Calculated properties

Al5 Ni2 Ta1 [I4/mmm]
functional: r²SCAN
E_form: -0.50 eV atom⁻¹